[r²SCAN+rVV10] Pt2Sb3Te [P21]: magnetic moment per atom = 0.00 Bohr magnetons per atom
[r2SCAN] ZnGa2GeN4 [P-42m]: ρ = 6.12 g/cm³, formation energy ΔE_cp relative to the most competing phases = 30 meV per atom, energy of cohesion = 4.24 eV per atom
[DD-RSH-CAM with spin-orbit coupling] Ba2LuHfHO5 [Pma2]: calculated band gap = 5.46 eV
[r2SCAN] NaNb3N4 [#164], (01-13) surface: surface energy σ = 1.30 J m-2
[r²SCAN+rVV10] Hf2Zr4SiBr12 [#2]: magnetic moment per atom = 0.00 Bohr magnetons per atom
[DD-RSH-CAM with spin-orbit coupling] NaLuO2 [#166]: calculated band gap = 7.33 eV
[r2SCAN] Pt2Al [#62], (012) surface: surface energy σ = 1.78 J m-2
[r2SCAN] ordered Mg0.5Cd0.5Te [#65]: magnetic moment per atom = 0.00 Bohr magnetons per atom
[r2SCAN] barium tetragermanate (BaGe4O9) [#29]: shear modulus of elasticity = 49 GPa, Young's modulus of elasticity = 126 GPa
[r2SCAN] Sn(TeO3)2 [#205]: atomic volume = 17.1 Å³/atom
[HSE06+D3] BiScS3 [#62]: atomic volume = 20.2 Å³/atom
[r2SCAN] Nb5MoC6 [#63]: formation energy = -0.52 eV per atom
[r²SCAN+rVV10] CsSc3Te4 [#166]: ρ = 5.39 g/cm³, formation energy ΔE_cp relative to the most competing phases = 37 meV per atom, energy of cohesion = 4.32 eV per atom, D(E_F) = 0.53 per eV per atom
[HSE06] Cs4KSnWO3F9 [#6]: calculated E_g^dir = 5.47 eV, calculated E_g^SOC = 5.46 eV
[r2SCAN] ZnTeO4 [#13], (010) surface: E_vac − E_VBM = 7.91 eV
[HSE06] KBaHgSeSF [#59]: calculated E_g^dir = 1.75 eV